Computed values

gaseous W(OMe)⁺, quintet, cation of: methoxotungsten
functional: PBE0-D3(BJ)//ωB97X-D3(BJ)
relative electronic energy of the triplet (quintet = 0): 0.71 eV

gaseous CoOI2⁻, quintet, anion of: diiodooxocobalt
functional: PBE0-D3(BJ)//ωB97X-D3(BJ)
remark: the triplet is spin-contaminated, so the true gap may differ much
relative electronic energy of the triplet (quintet = 0): 0.60 eV

gaseous CoS⁺, quintet, cation of: cobalt monosulfide
functional: ωB97M-V//ωB97X-D3(BJ)
remark: the triplet is spin-contaminated, so the true gap may differ much
relative electronic energy of the triplet (quintet = 0): 0.36 eV

gaseous WH2Cl⁻, quintet, anion of: chlorodihydridotungsten
functional: r2SCAN-D4//ωB97X-D3(BJ)
relative electronic energy of the triplet (quintet = 0): 0.53 eV

gaseous RuMeF2⁺, quintet, cation of: difluoro(methyl)ruthenium
functional: PBE0-D3(BJ)//ωB97X-D3(BJ)
remark: a ground state's spin is unsure
relative electronic energy of the triplet (quintet = 0): 0.22 eV

gaseous NiO(OH)⁺, quintet, cation of: hydroxooxonickel
functional: r2SCAN-D4//ωB97X-D3(BJ)
remark: the triplet is spin-contaminated, so the true gap may differ much; a ground state's spin is unsure
relative electronic energy of the triplet (quintet = 0): 0.11 eV

gaseous Ru(O2CH)⁻, quintet, anion of: (formato)ruthenium
functional: PBE0-D3(BJ)//ωB97X-D3(BJ)
remark: the triplet is spin-contaminated, so the true gap may differ much
relative electronic energy of the triplet (quintet = 0): 0.38 eV

gaseous ReBr3, name: rhenium tribromide
functional: ωB97M-V//ωB97X-D3(BJ)
relative electronic energy of the triplet (quintet = 0): 0.35 eV

gaseous Mo(PF3), name: (trifluorophosphine)molybdenum
functional: ωB97M-V//ωB97X-D3(BJ)
remark: the triplet is spin-contaminated, so the true gap may differ much; a ground state's spin is unsure
relative electronic energy of the triplet (quintet = 0): 0.58 eV

gaseous MoSCl⁻, quintet, anion of: chlorosulfidomolybdenum
functional: r2SCAN-D4//ωB97X-D3(BJ)
relative electronic energy of the triplet (quintet = 0): 0.67 eV

gaseous RuOBr⁻, quintet, anion of: bromooxoruthenium
functional: ωB97M-V//ωB97X-D3(BJ)
relative electronic energy of the triplet (quintet = 0): 0.26 eV

gaseous FeCl(CO)3⁺, quintet, cation of: tricarbonylchloroiron
functional: r2SCAN-D4//ωB97X-D3(BJ)
relative electronic energy of the triplet (quintet = 0): 0.09 eV

gaseous Ru(OH)2, name: dihydroxoruthenium
functional: B2GP-PLYP-D3(BJ)//ωB97X-D3(BJ)
relative electronic energy of the triplet (quintet = 0): 0.68 eV

gaseous MoCl2(NMe2)⁻, quintet, anion of: dichloro(dimethylamido)molybdenum
functional: B2GP-PLYP-D3(BJ)//ωB97X-D3(BJ)
relative electronic energy of the triplet (quintet = 0): 0.26 eV

gaseous RuO, name: ruthenium monoxide
functional: B2GP-PLYP-D3(BJ)//ωB97X-D3(BJ)
remark: the triplet is spin-contaminated, so the true gap may differ much
relative electronic energy of the triplet (quintet = 0): 0.61 eV

gaseous MoCl2(OEt)⁻, quintet, anion of: dichloro(ethoxo)molybdenum
functional: PBE0-D3(BJ)//ωB97X-D3(BJ)
relative electronic energy of the triplet (quintet = 0): 0.60 eV

gaseous RuHF, name: fluorohydridoruthenium
functional: PBE0-D3(BJ)//ωB97X-D3(BJ)
remark: a ground state's spin is unsure
relative electronic energy of the triplet (quintet = 0): 0.26 eV

gaseous MoSF⁻, quintet, anion of: fluorosulfidomolybdenum
functional: PBE0-D3(BJ)//ωB97X-D3(BJ)
remark: a ground state's spin is unsure
relative electronic energy of the triplet (quintet = 0): 0.38 eV

gaseous Co(tBu-dad)⁻, quintet, anion of: (1,4-di-tert-butyl-1,4-diazabutadiene)cobalt
functional: ωB97M-V//ωB97X-D3(BJ)
remark: the triplet is spin-contaminated, so the true gap may differ much; a ground state's spin is unsure
relative electronic energy of the triplet (quintet = 0): 0.06 eV

gaseous Mo(acac)⁻, quintet, anion of: (acetylacetonato)molybdenum
functional: r2SCAN-D4//ωB97X-D3(BJ)
remark: the triplet is spin-contaminated, so the true gap may differ much; a ground state's spin is unsure
relative electronic energy of the triplet (quintet = 0): 0.19 eV